DFT results

## ZnMn2O3 [Imm2]
r2SCAN+U results
net magnetization: 0.00 μB/atom

## Ba$_{2}$Cu$_{3}$ [R$\bar{3}$m, rhombohedral], spin-orbit: if heavy
r²SCAN results
lowest principal value of ρ$_{e}$-ph at 300 K from r2SCAN with any correction for spin-orbit interaction: 25.02 micro-ohm cm
ratio of worst-direction to best-direction resistivity in r2SCAN, after any SOC correction: 1.50
phonon contribution to the resistivity at 77 K from Ziman's formula with the r2SCAN functional and any spin-orbit coupling (SOC) correction: 5.90 micro-ohm cm
relative increase in electron-phonon resistivity with temperature at 300 K in r²SCAN (spin-orbit correction included, if any): 0.344 % per K
Drude relaxation time at 300 K (r2SCAN, with any spin-orbit correction): 17.3 fs
ħω_p (r²SCAN): 3.17 eV

## Sc$_{3}$Cu$_{3}$Sb$_{4}$ [I$\bar{4}$3d, cubic], temperature: 300, bands: hse06, carriers: holes, doping: 19
phonons at Γ and the response to a field (r2SCAN) results
total (electronic + ionic) dielectric constant passed to AMSET: 44.1
polar phonon effective energy ħω_eff: 20 meV

## Hf$_{2}$Co$_{2}$SnSb [I$\bar{4}$2d, tetragonal]
r2SCAN+DMFT at 600 K with no U on the anions and a fixed double counting results
DMFT luminous transmittance of a 10 nm thick metallic film: 23 %
paramagnetic gap from the DMFT optics calculation: 0.0 eV
DMFT optical spectral weight below 0.5 eV relative to band theory: 87 %
optical absorption coefficient α at λ = 5000 nm (DMFT): 26.2 per μm
DMFT-calculated reflectivity R at λ = 5000 nm: 89 %
solar absorptance α$_{s}$ of a planar surface (DMFT): 58 %

## Sr$_{4}$Ta$_{2}$O$_{9}$(0001) surface [P$\bar{3}$c1, trigonal]
r²SCAN results
ionization energy: 2.72 eV

## KCo2S2 [I4/mmm]
r²SCAN results
calculated band-gap energy: 0.00 eV

## rubidium hyperoxide (RbO$_{2}$) [Immm, orthorhombic]
HSE06+D3 results
E$_{form}$: -0.92 eV per atom
experiment: RbO2 (tetragonal CaC2 type, I4/mmm): formation enthalpy = -285 kJ/mol, or -0.983 eV/atom (298 K)

## Ca$_{3}$Zr$_{4}$TaN$_{8}$ [R$\bar{3}$m, rhombohedral]
r2SCAN, for the best-conducting or the mean polarisation results
lowest plasmon energy for the most conductive or the average polarisation: 2.02 eV